Simulation summary

Co₃NiSi₈ (space group No. 47), Co-site Pt (PtCo) (site 2 of 2), 1 in 6 | DFT (PBE) (remark: doubtful: it includes the strain energy of another functional's geometry) | ΔE_sub: 0.0 eV
MnPSe₃ (manganese phosphorus triselenide) (space group No. 148), 2D sheet, 1 layer | rev-vdW-DF2 (remark: not the ground state) | E_form: -0.1 eV atom⁻¹
ordered Al₀.₅Ga₀.₅H₃ (space group No. 74) | PET-OMAD-S (machine-learned potential) | E_form: 0.1 eV atom⁻¹
AlAs₃BGa (11-20) surface (space group No. 156), 5.8 Å film | revPBE | electron affinity (EA): 4.1 eV
WC-type niobium nitride, N-site C (CN), 1 in 18 | DFT (PBEsol) | a-axis lattice constant: 2.939 angstrom | lattice parameter c: 2.853 angstrom | average distance from the dopant site to its 6 nearest neighbors: 2.216 angstrom | change in average atomic volume: 0.221 %
Ge₄OSSeTe (space group No. 6) | r2SCAN+rVV10 | E_form: -0.3 eV atom⁻¹
BrCl₂Na₃ (110) surface (space group No. 139), 8.6 Å film | DFT (PBEsol) | electron affinity (EA): 1.9 eV
CaSeO₄ (calcium selenate) (space group No. 88), neutral Se vacancy (VSe), 24-atom cell, from the pure elements | DFT (PBEsol) | E_f: 6.3 eV